Calculated properties

According to HSE06 ΔSCF on r2SCAN geometries, N on O's site next to interstitial H in monoclinic HfO2 [P21/c] (charge +2, on the O site with 3 Hf at 2.04 to 2.14 Å, atom: N with 1 H at 1.02 Å, 1 O at 1.49 Å and 2 Hf at 2.17 to 2.27 Å, part of the defect) (remark: such values missed their lab check) has a N 1s core-level shift with respect to N_O in the -1 charge state of 4.82 eV. According to PBEsol ΔSCF on r2SCAN+rVV10 geometries, a C atom (bonded to H, 2 C and Mg; one of 7 alike) of intact adsorbed MgCp2 on β-Si₃N₄(0001) (6.0 NH₂/nm², 6.0 NH/nm²) (surface coverage 0.67 nm⁻²) (remark: not checked against measurements; partly dissociated, with a bond stretched by over 18%) has a C 1s binding energy shift relative to C bonded to H, 2 C and Mg in gas-phase MgCp2 of -1.99 eV. At the r2SCAN level, the (0001) I1 intrinsic stacking fault in gallium nitride [No. 186] (spacing between periodic images d = 49 Å) (remark: not checked against measurements) shows a theoretical bandgap of the fault-free crystal of 2.367 eV. According to HSE06 (partly with r2SCAN force constants) + T-matrix and Boltzmann transport, a Ni atom occupying a Si lattice site (Ni_Si) in 4H-silicon carbide [No. 186] (polytype 4H, Si h-site, defect charge -1, spin 2S = 3, no carrier-phonon scattering, N_def = 1×10²⁰ cm⁻³, orientational average) (remark: the same calculation in r2SCAN missed its lab check on dopants that give free carriers; the defect's scattering is probably a little low; leaves out scattering by the defect's spin or reorientation; from a small supercell, whose images affect the defect strongly) has a lattice thermal conductivity κL at room temperature for a boundary mean free path of 20 nm of 25.8 W/m·K, a lattice thermal conductivity κL at room temperature for a boundary mean free path of 100 nm of 55.9 W/m·K and a lattice thermal conductivity κL at room temperature for a boundary mean free path of 1000 nm of 108 W/m·K. At the harmonic transition-state theory on RPBE//rev-vdW-DF2 level, dissociation of adsorbed SiHN(CH₃)₂ into SiN(CH₃)₂* and H* on Si-terminated t-MoSi₂(112) (tetragonal) (remark: a lower path, on which other bonds change too, may exist; the barrier may be too low, as DFT didn't follow the whole path) shows a common logarithm of the rate constant of the back reaction in s⁻¹ per site, at 300 °C and unit coverages of 8.4. At the LAK on r2SCAN geometries level, a Zn atom (neighbours O at 1.89, 1.95, 2.07 and 2.30 Å; H at 1.79 Å; nearest metal Ga at 2.79 Å; 1.79 Å from the defect) at interstitial H (charge 0; as H on metal; nearest metals Zn at 1.8 Å, In at 2.4 Å, Zn at 2.5 Å, In at 2.9 Å and Ga at 3.2 Å) in amorphous InGaZnO₄ with a low mass density of 5.53 g cm⁻³ (remark: a learned potential made the glass; this form is never the stable one in HSE06) shows a s-channel spin population in the atom's projector augmented-wave sphere of -0.017 electrons, a spin-up minus spin-down p occupancy of the atom's PAW sphere of 0.006 electrons and a d-orbital spin population in the atom's PAW sphere of 0.066 electrons. According to PBEsol, the band of the bend of OH bonded to Si (the highest in wavenumber of 4 such; one mode per cell) at the reacting site before the step O-H* + SiMe3(NMe2) → O-SiMe2(NMe2)* + CH4 on a-SiO₂ surface at a coverage of 4.1 OH/nm² (supercell cross-section 1.5 nm²) (remark: not checked against measurements; one small patch, and a learned potential made the glass) has an IR intensity per cell from the dynamic dipole normal to the surface of 21 km/mol. According to r2SCAN+rVV10, ZrO₂ in the tetragonal P42/nmc structure with Gd replacing 12.5% of the cations, charge-balanced by vacancies on 3.12% of the O sites (in-plane lattice fixed to the polar phase's (001) plane at -2% biaxial strain, most stable orientation of this phase, one Zr₂₈Gd₄O₆₂ special quasirandom structure) has a cell volume divided by the number of cation sites of 33.76 Å^3 and a mean of the two in-plane normal stresses (positive in tension) of -3.7 GPa. At the r2SCAN+rVV10 level, the reaction [S]* + Mo(C6H6)2 → [S]Mo(C6H6)* + C6H6 at a full inhibitor layer of butanethiol (bound by BuSH → C4H9* + S* + ½ H2; 2.7 per nm²) on bare tungsten(110) (simulation cell cross-section 1.48 nm²) (remark: an unconfirmed saddle) shows a Bader charge on the reacting S atom in the transition state of -0.96 e and a Bader charge on the reacting Mo atom in the transition state of 1.21 e. According to r2SCAN+rVV10//rev-vdW-DF2, CH₃CHNHCH₃* → CH₃CNHCH₃* + H* on Ru(101̄5) (remark: not checked against measurements) has a reaction energy relative to isolated adsorbed species, without coadsorbate interactions of -0.14 eV. According to r2SCAN, a Ga atom (bonded to 4 O; 3.85 Å from the defect) at interstitial H (charge -1; as H on metal; nearest metals Ga at 1.6 Å, Ga at 2.2 Å, Ga at 3.0 Å, Zn at 3.1 Å and Zn at 3.3 Å) in a-GaZnO (Ga:Zn = 1:1) (remark: such values missed their lab check; a learned potential made the glass; usually not the lowest form at this charge) has a C_Q(⁷¹Ga) of -7.3 MHz and a quadrupolar asymmetry parameter ηQ of 0.30. According to PBEsol, Fe on Ru's site in B2 RuAl [Pm-3m] (remark: not checked against measurements) has a principal value of the isotropic elastic dipole tensor, P (positive = expansive) of -1.9 eV. At the PBEsol + Landauer transport level, interstitial O at the Σ75 (3 4̄ 0)/(2 1̄1 10) 52.2° asymmetric grain boundary in CsCl-type NiAl (rank 2 among 141 sites, lowest MLIP energy first, solute density 0.81 nm⁻²) (remark: the same calculation in r2SCAN missed its lab check on pure metals' clean boundaries; may depend on the cell's size; may not be converged) shows a change in specific resistance relative to the clean grain boundary of 0.090 fΩ m², a RA of 0.779 fΩ m², a mean electron reflection probability for incidence from the (3 4̄ 0) grain of 44.4 %, a mean electron reflection probability for incidence from the (2 1̄1 10) grain of 44.8 % and a Landauer conductance per unit cross-sectional area of 0.5727 ×10¹⁵ S/m². According to transition-state theory on ωB97M(2)//PBE0-D3(BJ), the gas-phase reaction Hf(NEtMe)4 + H2O → Hf(NEtMe)3(OH) + HNEtMe (remark: not checked against measurements; the reactants first form a complex; the barrier from the reactants' complex may be much higher) has a log10(k′/s⁻¹), with k′ the pseudo-first-order rate constant at 100 Pa co-reactant and 200 °C of 3.6, a log10(k′/s⁻¹), with k′ the pseudo-first-order rate constant at 100 Pa co-reactant and 300 °C of 3.3 and a log10(k′/s⁻¹), with k′ the pseudo-first-order rate constant at 100 Pa co-reactant and 400 °C of 3.1. At the LDA level, polar orthorhombic (Pca21) Hf0.5Zr0.5O2 with Gd on 6.25% of the cation sites and compensating vacancies on 1.56% of the O sites ((001) film at +2% biaxial strain, one quasi-random Hf15Zr15Gd2O63 cell, single domain, axis 1 the long one and 3 along the polarization as counted from fluorite) (remark: not checked against measurements) shows a stress-form piezoelectric constant (e33) of -2.07 C/m², a stress-form piezoelectric constant (e31) of -1.96 C/m², a stress-form piezoelectric constant (e32) of -1.69 C/m², a stress-form piezoelectric constant (e15) of -0.38 C/m² and a stress-form piezoelectric constant (e24) of 0.56 C/m². According to RPBE on rescaled rev-vdW-DF2 geometries, outdiffusion of atomic sulfur at the aluminum/scandium-terminated Al₃Sc(111) surface (sulfur at 1.1 atoms per nm², moving from its lowest energy minimum at depths of 2.15 to 4.3 Å to its lowest at depths up to 2.15 Å) (remark: not checked against measurements; metastable, as a structure with a displaced host atom lies over 1 eV lower; the saddle leads to a state with a displaced host atom) has an overall electronic energy barrier (w/o ZPVE) of 0.22 eV. At the RPBE + defect scattering theory level, Ge on Cu's site in CuAl2 [I4/mcm] (remark: not checked against measurements) shows a Tr(Δρ0)/(3c) (c → 0) of 2.33 μΩ cm per at.%. At the rev-vdW-DF2 level, the reaction IrH(CO)* → IrH* + CO* on Ir(111) (remark: this method puts whole depositions too far uphill) shows a reaction energy relative to isolated adsorbed species, without coadsorbate interactions of 0.19 eV. At the HSE06 on r2SCAN geometries level, a Ga atom (neighbours O at 1.84, 1.84 and 1.94 Å; nearest metal Ga at 3.01 Å; 1.75 Å from the defect) with the most spin in its sphere at an O vacancy (charge +1; the missing O was bonded to 3 Ga; nearest metals Ga at 1.8 Å, Ga at 1.9 Å, Ga at 2.9 Å, Zn at 3.7 Å and Ga at 3.7 Å) in a-GaZnO (Ga:Zn = 5:1) (remark: a learned potential made the glass; this form is never the stable one in HSE06) shows a s-channel spin population in the atom's projector augmented-wave sphere of 0.164 electrons, a spin-up minus spin-down p occupancy of the atom's PAW sphere of 0.127 electrons and a d-orbital spin population in the atom's PAW sphere of 0.001 electrons. At the transition-state theory on ωB97M-V//r2SCAN+rVV10 level, the reaction O-H* + HfCl4 → O-HfCl3* + HCl at a full inhibitor layer of (dimethylamino)trimethylsilane (bound by SiMe3(NMe2) + H* → SiC3H9* + C2H7N; 2.7 per nm²) on amorphous WO3 with 4.1 OH per nm² (a model of tungsten's native oxide) (1.46 nm² cell, gas at 10 Pa) (remark: not checked against measurements; from a constrained structure, not a true saddle; one patch of a glass that a learned potential made; the true top may be higher; with estimated vibrations) shows a kB T² d ln k/dT for the reaction from the adsorbed state at 250 °C of 1.47 eV, a log10 k_fwd (k_fwd in s⁻¹, adsorbed reactant) at 250 °C of -2.4 and a base-10 logarithm of the reactive sticking coefficient, 250 °C of -15.4. According to r2SCAN, a Zn atom (bonded to 4 O; to 5 O without the defect; 2.76 Å from the defect) at interstitial H (charge +1; as a hydroxyl; nearest metals In at 2.6 Å, In at 2.6 Å, Zn at 2.7 Å, Zn at 2.8 Å and Zn at 3.0 Å) in amorphous In-Zn oxide (In:Zn = 2:1) (remark: not checked against measurements; a learned potential made the glass; includes a lasting rearrangement of the glass; without the cell's charged background, about 0.2 eV higher per unit of positive charge; with the core hole its sign may differ) has an initial-state Zn 1s binding energy relative to the average for zinc in the defect-free film of -0.13 eV and a change in the atom's initial-state Zn 1s binding energy on introducing the defect of 0.06 eV. According to harmonic transition-state theory on RPBE//rev-vdW-DF2, the reaction IrH* → Ir* + H* on Al/Ir-terminated IrAl(110) has a log10 of the rate constant of the forward reaction in s⁻¹ at 200 °C of 12.9, a log10 of the rate constant of the forward reaction in s⁻¹ at 300 °C of 12.9, a log10 of the rate constant of the forward reaction in s⁻¹ at 400 °C of 13.0 and a common logarithm of the rate constant of the back reaction in s⁻¹ per site, at 300 °C and unit coverages of 11.5. According to r2SCAN with HSE06 band edges, a Zr atom occupying a Ga lattice site (Zr_Ga) in gallium arsenide (Δμi = 0 for all elements, relative to the elemental phases) (remark: not checked against measurements) has a defect formation energy with EF halfway between the VBM and CBM of 0.51 eV and an equilibrium charge state for a mid-gap Fermi level of 1 e. At the r2SCAN+rVV10 level, a Sn atom occupying a Sb lattice site (Sn_Sb) in indium antimonide shows a N_unpaired (q = 0) of 1, a N_unpaired (q = -1) of 0.0 and an on-site magnetic moment of Sn in the 0 charge state, integrated over the PAW sphere of 0.06 Bohr magnetons.